| Compound | Space group | Method | Result |
|---|---|---|---|
| Sc4AsSe3 | Cmmm | WC | calculated band gap 0.00 eV |
| TiSe<sub>2</sub> | R-3m, No. 166 | r²SCAN+D3(BJ) | energy of formation -1.30 eV/atom |